First-principles data

Calculations on the reaction Mo(PhEt)2 → C16H19Mo* + H* (by C-H scission, on the surface's metal atoms; Mo(PhEt)2 = bis(ethylbenzene)molybdenum) at a full inhibitor layer of ethanol (bound by EtOH → C2H5O* + ½ H2; 6.7 per nm²) on clean TiN(100) (1.78 nm² cell) with rev-vdW-DF2//r2SCAN+rVV10 (remark: not checked against measurements; other bonds change too) yield a reaction energy from the separated reactants to the adsorbed products of 2.11 eV.
Calculations on an O atom (bonded to 1 In and 2 Zn; 2.81 Å from the defect) at an O vacancy holding one H (charge +1; as H on metal; the missing O was bonded to 3 In and 1 Ga; nearest metals In at 2.2 Å, Ga at 2.3 Å, In at 2.3 Å, In at 2.7 Å and Ga at 3.6 Å) in amorphous InGaZnO4 with DFT-r2SCAN (remark: such values missed their lab check; a learned potential made the glass) yield an electric quadrupole coupling constant C_Q of the O-17 nucleus of -3.68 MHz and a quadrupole asymmetry parameter η of 0.78.